Calculated properties

[DFT (r2SCAN)] Sn3In2Rh6B2 (space group P-62m, #189): reflectance at a wavelength of 450 nm = 44 %, reflectance at a wavelength of 550 nm = 49 %, reflectance at a wavelength of 633 nm = 52 %, reflectance at a wavelength of 650 nm = 53 %
[r²SCAN+U] Cr3SbP6O24 (space group P1, #1): C24 = 6.5 GPa, C25 = 0.0 GPa, C26 = -1.7 GPa, C34 = 0.9 GPa, C35 = -3.6 GPa, C36 = 2.2 GPa
[DFT (r2SCAN)] HfNbSb (space group Pmmn): 5d-projected local density of states at the Fermi level per eV per hafnium atom = 0.48, 4d-projected local density of states at the Fermi level per eV per niobium atom = 0.50, 5s-projected local density of states at the Fermi level per eV per antimony atom = 0.010, 5p-projected local density of states at the Fermi level per eV per antimony atom = 0.052
[DFT (r2SCAN)] GaIr2RhSc4 (space group R-3m, #166): Bader partial charge averaged over Sc sites = 1.59 e, Bader partial charge averaged over Rh sites = -1.36 e, Bader partial charge averaged over Ir sites = -2.13 e, Bader partial charge averaged over Ga sites = -0.75 e
[r²SCAN+rVV10] PrICl2 (space group P21/m): conduction-band density-of-states effective mass = 1.1 mₑ, NC (300 K) = 2.9e+19 cm^-3, gap to the next-higher conduction band = 0.15 eV, mh = 2.1 mₑ, hole DOS effective mass = 4.4 mₑ, effective valence band density of states (300 K) = 2.3e+20 cm^-3
[DFT (r2SCAN)] AlMo12Ge3 (space group Pmmm, #47): volume per atom = 15.0 Å³ per atom
[r²SCAN+rVV10] RbGaHfBr6 (space group P-31c): formation energy from the elements = -1.44 eV atom⁻¹
[DFT (r2SCAN)] ordered Cu3Ge0.5Si0.5 (space group P4/mmm, #123): imaginary dielectric function ε2 (interband only) at 3 eV = 7.7, imaginary dielectric function ε2 (interband only) at 5 eV = 7.7